Calculated properties

| Compound | Case | Functional | Remark | Energy of the transition state less that on the clean surface, both relative to the gas [eV] |
|---|---|---|---|---|
| splitting of RuCl2(CO)2* into RuCl2(CO)* and CO* on the (0001) face of ruthenium with preadsorbed iodine at 4.9 × 10¹⁴ cm⁻² | 1.02 nm² cell | RPBE//rev-vdW-DF2 | the barrier may be too low, as DFT didn't follow the whole path; it binds differently on the clean surface | 2.84 |
| the reaction MoCl5* → MoCl4* + Cl* on Mo(110) precovered with 14.3 Zn per nm² | 1.12 nm² cell | r2SCAN+rVV10//rev-vdW-DF2 | the same calculation in rev-vdW-DF2 missed its lab check on clean surfaces' barriers; the clean surface's value is doubtful | 3.25 |
| reaction Rh(acac)3* → Rh(CH3C(O)CHC(CH2)O)(acac)2* + H* on Rh(111) precovered with 15.9 Si per nm² | 1.57 nm² cell, acac: acetylacetonate | rev-vdW-DF2 | this method missed its lab check on clean surfaces' barriers; it binds differently on the clean surface; the clean surface's cell may differ in width | 3.02 |
| ALD surface step H2* + F* → HF* + H* on Ir(111) with 7.8 nm⁻² of preadsorbed F | supercell area of 1.03 nm² | rev-vdW-DF2 | this method missed its lab check on clean surfaces' barriers; it binds differently on the clean surface; the clean surface's value is doubtful | -0.43 |